Simulation summary

r2SCAN+U predicts that orthorhombic rubidium silver iron fluoride RbAgFeF6 (Imm2, orthorhombic) has a magnetization M of 0.0 μ_B/atom.
r²SCAN predicts that TiPd3Si3 (C2/c) has a magnetization M of 0.0 μ_B/atom.
r2SCAN+rVV10 predicts that V3Te2Se (Cmcm) has a density ρ of 6.36 g/cm3, a decomposition energy (negative if stable) of 191 meV atom⁻¹ and a cohesive energy (E_coh) of 4.34 eV atom⁻¹.
r²SCAN gives monoclinic CeVO4 (cerium orthovanadate) (P2/c, monoclinic) a rigidity modulus of 57 GPa and a Young's modulus E of 152 GPa.
As measured, NiSi (Pnma) has a Young's modulus of 132 GPa (average in polycrystalline thin film). r²SCAN gives monoclinic NiSi (nickel monosilicide) (C2/m, monoclinic) a rigidity modulus of 94 GPa and a Young's modulus E of 243 GPa.
r²SCAN gives Sr18Ni6O29 (Pmmm) a V/N of 14 Å3/atom.
r²SCAN predicts that orthorhombic Y3MgSn2 intermetallic (Pnma, orthorhombic) has a V/N of 27 Å3/atom.
r2SCAN+rVV10 gives zinc-blende gallium bismuthide (F-43m, cubic) (without spin polarization) a V/N of 32 Å3/atom.
r²SCAN predicts that a (001)-oriented surface of orthorhombic Mn3Co intermetallic (Cmcm, orthorhombic) has a workfunction of 4.6 eV.
r2SCAN+rVV10 gives orthorhombic calcium mercury germanide CaHgGe (Pnma, orthorhombic) an E_f of -0.5 eV atom⁻¹.
r2SCAN+DMFT at 600 K with a fixed double counting predicts that orthorhombic FeNi2 intermetallic (Cmmm, orthorhombic) (double counting: fixed, bands: r2scan, kelvin: 600) has a relative DMFT spectral weight of the magnetic ions at the poorer gap edge (taken as 0 for no gap or a gap set by a wide band) of 0.00 % and a DMFT lasting moment m averaged over the Fe sites of 2.31 μB.
r2SCAN+U predicts that a (010)-oriented surface of monoclinic manganese iron fluoride MnFeF5 (P2_1/c, monoclinic) (remark: perhaps lowered by a distortion) has a specific surface energy of 0.5 J/m2.
derived from G0W0@HSE06 gives triclinic (NO2)2Zr4(NO3)(PO4)2(OH)F10 (P1, triclinic) a band gap increase from HSE06 to G0W0 of 3.55 eV.
r²SCAN predicts that Y2MgO4 (P21/m) has a magnetization M of 0.0 μ_B/atom.
r²SCAN gives trigonal iron cobalt nickel germanide FeCoNi2Ge2 (P-3m1, trigonal) a rigidity modulus of 56 GPa and a Young's modulus E of 152 GPa.
r²SCAN predicts that monoclinic sodium osmium antimonide Na3Os2Sb5 (Pc, monoclinic) (without spin polarization) has a density ρ of 6.29 g/cm3, a cohesive energy (E_coh) of 3.20 eV atom⁻¹ and a Fermi-level density of states of 0.431 per eV per atom.